First-principles data

Calculations on Cr3NiN (P21/m) with DFT (r2SCAN) yield a volume per atom of 11.2 Å³ per atom. Calculations on La6Ir3Pt (P21/m) with DFT (r2SCAN) yield a volume per atom of 29.2 Å³ per atom. With r2SCAN+U, we obtain for In2WO4 (P-3m1) an avg. Bader vol. (In) of 28.2 Å³, an avg. Bader vol. (W) of 11.4 Å³ and an avg. Bader vol. (O) of 16.9 Å³. Calculations on Ba6Nd2Ti4O17 (P63/mmc) with hybrid DFT (HSE06) (remark: 4f levels left out) yield a calculated electronic band gap of 4.38 eV.